{"formula": "CdClI", "sg": "P2_1/m", "case": "2D sheet, 3 ML", "xc": "r2SCAN+D3(BJ)+SOC", "VBM depth below vacuum [eV]": 6.48}